Simulation summary

We ran RPBE//r²SCAN+rVV10 on the etch step (*Si)2(*SiH)SiH + H2O2(g) → (*Si)(*SiH)SiH(OH) + *Si(OH) (H2O2 breaking the Si-Si back bond; doped with P; P in place of a subsurface Si, two bonds from the site) on hydrogen-passivated Si(100)-2×1 surface with one hydrogen atom on each dimer atom (1.18 nm² surface cell) (remark: not checked against measurements; a state is metallic, and so sensitive to the k-mesh) and found that its energy change on adsorption of the intact reactant (negative if bound) is 0.16 eV.
We ran RPBE//r²SCAN+rVV10 on the reaction BH3(g) + Cl* → BH2* + HCl(g) (exchange with a surface group; the two bonds swap partners) at a surface Ge atom on Ge(001) surface with a 2×1 surface unit cell and Cl termination (2.56 nm² surface cell) (remark: not checked against measurements) and found that its energy of adsorption before reaction, with negative values for bound states is 0.19 eV and its reaction energy after desorption of the gaseous product, relative to the separated reactants is 0.16 eV.
When the etch step (*N)SiF3 + HF(g) → *NH + SiF4(g) (HF breaking the last Si-N back bond, with a neighbouring group of the surface as the proton's relay; once the site has reacted with 2 HF) on β-Si3N4(0001) with 6.0 OH and 6.0 NH per nm² (1.50 nm² cell) is calculated with RPBE//r²SCAN+rVV10 (remark: not checked against measurements; the surface is metastable, as it has a lower form), the energy change on adsorption of the intact reactant (negative if bound) is -0.30 eV, the relative energy of the separated products (separated reactants = 0) is -1.00 eV, the energy of the separated products relative to the separated reactants for the best site found is -1.15 eV and the energy of reaction from infinitely separated reactants to surface-bound products prior to desorption is -0.86 eV.
When the etch step (*O)2SiCl2 + Cl2(g) → (*O)SiCl3 + *OCl (Cl2 breaking the Si-O back bond; once the site has reacted with 1 HCl) on α-cristobalite SiO2(101) with 4.9 Cl per nm² (1.63 nm² cell) is calculated with r²SCAN+rVV10 (remark: not checked against measurements), the energy change on adsorption of the intact reactant (negative if bound) is -0.28 eV and the E(product) − E(separated reactants) is 1.22 eV.
When the etch step SOCl2(g) → Cl (on 1 Hf) + SOCl (on 1 Hf and 1 O), with the surface's O-Hf formed, and Hf-O parted (SOCl2 breaking its S-Cl bond) on bare amorphous HfO2 (1.19 nm² cell) is calculated with RPBE//r²SCAN+rVV10 (remark: not checked against measurements; one patch of a glass that a learned potential made), the energy of adsorption before the reaction step (negative if bound) is -0.36 eV and the E(product) − E(separated reactants) is -1.07 eV.
When the etch step CH3Cl(g) → CH3 (on 3 Ni) + Cl (on 3 Ni) (CH3Cl breaking its C-Cl bond) on bare Ni(111) (0.83 nm² cell) is calculated with RPBE//r²SCAN+rVV10 (remark: not checked against measurements), the energy of adsorption before the reaction step (negative if bound) is 0.18 eV and the E(product) − E(separated reactants) is -0.82 eV.
When the ligand transfer F* + B(CH3)3 → CH3* + BF(CH3)2, which hands CH3 to a top La atom (originally bonded to 9 F) on LaF3 (0001) (1.33 nm² surface cell) is calculated with rev-vdW-DF2//r²SCAN+rVV10 (remark: not checked against measurements), the energy of adsorption before the reaction step (negative if bound) is -0.55 eV, the ΔE_r from isolated reactants to desorbed products is 1.39 eV, the energy change from the separated reactants to the products as adsorbed, desorption not included is 0.98 eV and the product desorption energy is 0.42 eV.
When the reaction OH* + EtSH → SEt* + H2O (surface group's replacement) on InGaZnO4 (amorphous, OH coverage 6.9 nm⁻²) (1.16 nm² supercell) is calculated with RPBE//r²SCAN+rVV10 (remark: not checked against measurements; one patch of a glass that a learned potential made), the energy change on reactant adsorption (adsorbed minus separated) is 0.38 eV, the reaction energy ΔE at the best site sampled, with reactants and products at infinite separation is -0.09 eV and the net energy change for adsorption plus surface reaction, starting from separated reactants and excluding product desorption is 0.20 eV.
We ran RPBE//r²SCAN+rVV10 on the reaction O-H* + BCl3 → O-BCl2* + HCl (first ligand exchange) on wurtzite ZnO(10-10) surface, hydroxylated to 3.0 terminal OH nm⁻² and 3.0 bridging OH nm⁻², with 3.0 H2O nm⁻² (1.34 nm² surface cell) (remark: not checked against measurements; other bonds change too) and found that its energy of adsorption before reaction, with negative values for bound states is -0.60 eV and its reaction energy after desorption of the gaseous product, relative to the separated reactants is -0.27 eV.
We ran HSE06-D3(BJ)//r²SCAN+rVV10 on the reaction AsH3(g) → AsH2* + H* (dissociative adsorption; AsH2 goes to the Ga rest atom and H to the Ga adatom) at an adatom and the nearest rest atom (bare Ga and bare Ga) on GaN(0001)-(2×2)-Ga_ad, clean surface (1.05 nm² surface cell) (remark: not checked against measurements) and found that its energy of adsorption before reaction, with negative values for bound states is -1.29 eV and its energy of the product relative to the separated reactants is -2.03 eV.
When the reaction SiH2Cl2(g) + NH2* → NH(SiH2Cl)* + HCl(g) (exchange with a surface group; the two bonds swap partners) at a surface In atom on H-terminated InN(0001) apart from the reaction site (H coverage of 3/4 monolayer, adjacent In-H group, surface supercell of 1.30 nm²) is calculated with ωB97M-V//r²SCAN+rVV10 (remark: not checked against measurements; the surface rearranged as it relaxed), the energy of adsorption before reaction, with negative values for bound states is -0.77 eV, the reaction energy after desorption of the gaseous product, relative to the separated reactants is -0.12 eV, the E_rxn with the gaseous product still adsorbed, relative to the separated reactants is -0.17 eV and the desorption energy of the gaseous product is 0.05 eV.
When the ligand transfer Cl* + Ga(CH3)3 → CH3* + GaCl(CH3)2, which hands CH3 to a top Mg atom (originally bonded to 5 Cl) on MgCl2 (10-14) (1.56 nm² surface cell) is calculated with RPBE//r²SCAN+rVV10 (remark: not checked against measurements), the energy of adsorption before the reaction step (negative if bound) is 0.25 eV and the ΔE_r from isolated reactants to desorbed products is 1.07 eV.
When the reaction B(CH3)3(g) → B(CH3)2* + CH3* (dissociative adsorption) at the two atoms of one dimer (bare Si and bare Si) on otherwise H-covered 3C-SiC(001)-2×1 (1.52 nm² cell) is calculated with HSE06-D3(BJ)//r²SCAN+rVV10 (remark: not checked against measurements), the energy of adsorption before reaction, with negative values for bound states is -0.73 eV and the energy of the product relative to the separated reactants is -2.94 eV.
When the reaction Ga(C2H5)3(g) + H* → Ga(C2H5)2* + C2H6(g) (exchange with a surface group; the molecule's C atom bonds to the surface group's H atom, and the rest of the molecule stays on the surface) at a surface P atom on H-covered In0.5Ga0.5P(001)-2×2 (one H on each dimer, 1.28 nm² cell) is calculated with rev-vdW-DF2//r²SCAN+rVV10 (remark: not checked against measurements; one random arrangement of the alloy), the energy of adsorption before reaction, with negative values for bound states is -1.16 eV, the reaction energy after desorption of the gaseous product, relative to the separated reactants is -1.19 eV, the E_rxn with the gaseous product still adsorbed, relative to the separated reactants is -1.47 eV and the desorption energy of the gaseous product is 0.29 eV.
When the reaction O-Ti(NMe2)3* + H2O → O-Ti(NMe2)2(OH)* + HNMe2 (co-reactant's ligand exchange; following O-H* + Ti(NMe2)4 → O-Ti(NMe2)3* + HNMe2; the grafted Ti is bonded to one O and one OH of the surface) on hydroxylated hexagonal La2O3(0001), with 10.0 OH per nm² (1.20 nm² cell) is calculated with HSE06-D3(BJ)//r²SCAN+rVV10 (remark: not checked against measurements), the energy of adsorption before reaction, with negative values for bound states is -0.63 eV, the reaction energy after desorption of the gaseous product, relative to the separated reactants is -0.43 eV, the overall reaction energy at the best site found, separated reactants to separated products is -0.62 eV, the E_rxn with the gaseous product still adsorbed, relative to the separated reactants is -0.61 eV and the desorption energy of the gaseous product is 0.18 eV.
We ran r²SCAN+rVV10 on the reaction WCl5 → WCl4* + Cl* (dissociative adsorption) on pristine Pd(111) surface (1.05 nm² surface cell) (remark: not checked against measurements; its electronic state is in doubt; r2SCAN+rVV10's magnetism here may be an artefact) and found that its energy of adsorption before reaction, with negative values for bound states is -3.61 eV and its energy of the product relative to the separated reactants is -3.46 eV.
We ran rev-vdW-DF2//r²SCAN+rVV10 on the reaction H2O → OH* + H* (dissociative adsorption) on bare monoclinic WO3(001) (1.08 nm² surface cell) (remark: not checked against measurements) and found that its energy of adsorption before reaction, with negative values for bound states is -1.06 eV, its energy of the product relative to the separated reactants is 0.10 eV and its E_rxn at the most stable site found (product vs. separated reactants) is -0.12 eV.
When the reaction N2H4 → NHNH2* + H* (dissociative adsorption) on pristine TiN(100) surface (1.16 nm² surface cell) is calculated with RPBE//r²SCAN+rVV10 (remark: not checked against measurements; its electronic state is in doubt), the energy of adsorption before reaction, with negative values for bound states is -0.27 eV, the energy of the product relative to the separated reactants is 0.49 eV and the E_rxn at the most stable site found (product vs. separated reactants) is -0.01 eV.
When the reaction AlCH3(g) + NH2* → NH(AlH(CH3))* (insertion in a surface bond) at a surface Al atom on H-terminated AlN(0001) apart from the reaction site (H coverage of 3/4 monolayer, adjacent Al-H group, surface supercell of 1.00 nm²) is calculated with r²SCAN+rVV10 (remark: not checked against measurements; the path was followed in a higher electronic state; the surface has already gained unpaired spins; the surface rearranged as it relaxed), the energy of adsorption before reaction, with negative values for bound states is -2.45 eV.
When the reaction SiH3CH3(g) → SiH2CH3* + H* (dissociative adsorption; SiH2CH3 goes to the Ge atom and H to the Si atom) at the two atoms of one dimer (bare Si and bare Ge) on clean Si0.5Ge0.5(001)-(2×1) surface, pseudomorphically strained to Si (−2.0% strain) (2.36 nm² surface cell) is calculated with rev-vdW-DF2//r²SCAN+rVV10 (remark: not checked against measurements; one random arrangement of the alloy), the energy of adsorption before reaction, with negative values for bound states is -0.57 eV and the energy of the product relative to the separated reactants is -1.59 eV.
We ran RPBE//r²SCAN+rVV10 on the etch step (*C)2CH2 + H(g) → (*C)CH3 + *C• (H• breaking the C-C back bond; once the site has reacted with 1 H2) on 2×1 dimer-reconstructed diamond(100) surface, one H per dimer atom (1.01 nm² surface cell) (remark: not checked against measurements) and found that its energy of adsorption before the reaction step (negative if bound) is 0.08 eV and its E(product) − E(separated reactants) is 0.14 eV.
We ran rev-vdW-DF2//r²SCAN+rVV10 on the reaction AsH2C(CH3)3(g) → AsHC(CH3)3* + H* (dissociative adsorption; AsHC(CH3)3 goes to the Ge atom and H to the Sn atom) at the two atoms of one dimer (bare Ge and bare Sn) on Ge(001)-(2×1) with all other surface sites capped by H (2.56 nm² surface cell) (remark: not checked against measurements) and found that its energy of adsorption before reaction, with negative values for bound states is -1.08 eV and its energy of the product relative to the separated reactants is -1.24 eV.
When the reaction O-H* + Sn(tBu)(NMe2)3 → O-Sn(tBu)(NMe2)2* + HNMe2 (first ligand exchange) on hydroxylated bixbyite In2O3(111), with 3.4 bridging OH per nm² (1.78 nm² cell) is calculated with HSE06-D3(BJ)//r²SCAN+rVV10 (remark: not checked against measurements), the energy of adsorption before reaction, with negative values for bound states is -1.76 eV, the reaction energy after desorption of the gaseous product, relative to the separated reactants is -1.14 eV, the overall reaction energy at the best site found, separated reactants to separated products is -2.11 eV, the E_rxn with the gaseous product still adsorbed, relative to the separated reactants is -1.83 eV and the desorption energy of the gaseous product is 0.69 eV.
When the reaction NH3 → NH2* + H* (dissociative adsorption) on pristine Cu(111) surface (0.88 nm² surface cell) is calculated with rev-vdW-DF2//r²SCAN+rVV10 (remark: not checked against measurements), the energy of adsorption before reaction, with negative values for bound states is -0.66 eV, the energy of the product relative to the separated reactants is 0.08 eV and the E_rxn at the most stable site found (product vs. separated reactants) is -0.07 eV.
When the reaction O-ZnCl* + H2O → O-Zn(OH)* + HCl (co-reactant's ligand exchange; following O-H* + ZnCl2 → O-ZnCl* + HCl; the grafted Zn is bonded to one O and two OH of the surface) on hydroxylated β-Ga2O3(010), with 5.8 terminal OH and 5.8 bridging OH per nm² (1.37 nm² cell) is calculated with r²SCAN+rVV10 (remark: not checked against measurements; the reference surface relaxed to a lower form), the energy of adsorption before reaction, with negative values for bound states is -0.88 eV, the reaction energy after desorption of the gaseous product, relative to the separated reactants is 0.92 eV, the overall reaction energy at the best site found, separated reactants to separated products is 0.74 eV, the E_rxn with the gaseous product still adsorbed, relative to the separated reactants is 0.64 eV and the desorption energy of the gaseous product is 0.28 eV.
We ran RPBE//r²SCAN+rVV10 on the ligand transfer F* + CCl4 → Cl* + CFCl3, which hands Cl to a top Al atom (originally bonded to 2 O and 2 F) on amorphous Al2O3 surface with an F coverage of 7.2 nm⁻² (1.11 nm² surface cell) (remark: not checked against measurements; one patch of a glass that a learned potential made; the surface is metastable, as it has a lower form) and found that its energy of adsorption before the reaction step (negative if bound) is 0.18 eV, its ΔE_r from isolated reactants to desorbed products is 0.07 eV, its energy change from the separated reactants to the products as adsorbed, desorption not included is 0.32 eV and its product desorption energy is -0.25 eV.
We ran ωB97M-V//r²SCAN+rVV10 on the reaction WF6 → WF5* + F* (dissociative adsorption) on bare MgO(100) (1.41 nm² cell) (remark: not checked against measurements) and found that its energy of adsorption before reaction, with negative values for bound states is -2.20 eV, its energy of the product relative to the separated reactants is -3.25 eV and its E_rxn at the most stable site found (product vs. separated reactants) is -3.72 eV.
We ran r²SCAN+rVV10 on the reaction H2O → OH* + H* (dissociative adsorption) on pristine InP(110) surface (1.47 nm² surface cell) (remark: not checked against measurements) and found that its energy of adsorption before reaction, with negative values for bound states is -0.99 eV, its energy of the product relative to the separated reactants is 0.33 eV and its E_rxn at the most stable site found (product vs. separated reactants) is -0.48 eV.
When the reaction Ru(dmbd)(CO)3 → C9H9O3Ru* + H* (dissociative adsorption; dmbd = 2,3-dimethylbutadiene) on bare Pt(111) (1.07 nm² cell) is calculated with rev-vdW-DF2//r²SCAN+rVV10 (remark: not checked against measurements; a bond of the adsorbed molecule has already changed; its electronic state is in doubt), the energy of adsorption before reaction, with negative values for bound states is -2.28 eV.
When the ligand transfer F* + Si(CH3)3(NMe2) → NMe2* + SiF(CH3)3, which hands NMe2 to a top Al atom (originally bonded to 6 F) on α-AlF3(01-12) at its sixfold-coordinated site (1.92 nm² surface cell) is calculated with rev-vdW-DF2//r²SCAN+rVV10 (remark: not checked against measurements), the energy of adsorption before the reaction step (negative if bound) is -1.19 eV, the ΔE_r from isolated reactants to desorbed products is 0.26 eV, the energy change from the separated reactants to the products as adsorbed, desorption not included is -1.13 eV, the product desorption energy is 1.39 eV and the reaction energy from the separated reactants to the separated products, in the surface's lowest form found is 0.08 eV.
When the ligand transfer F* + HI → I* + HF, which hands I to a top Al atom (originally bonded to 4 F and 2 O) on non-crystalline AlOF (1.39 nm² surface cell) is calculated with r²SCAN+rVV10 (remark: not checked against measurements; one site of one small amorphous model; the starting site has a lower form), the energy of adsorption before the reaction step (negative if bound) is -0.70 eV, the ΔE_r from isolated reactants to desorbed products is 0.52 eV, the energy change from the separated reactants to the products as adsorbed, desorption not included is 0.32 eV and the product desorption energy is 0.20 eV.
We ran RPBE//r²SCAN+rVV10 on the reaction CCTBA → CO* + C11H10Co2O5* (dissociative adsorption) on pristine Ru(0001) surface (1.01 nm² surface cell) (remark: not checked against measurements) and found that its energy of adsorption before reaction, with negative values for bound states is 0.82 eV, its energy of the product relative to the separated reactants is -0.18 eV and its E_rxn at the most stable site found (product vs. separated reactants) is -2.02 eV.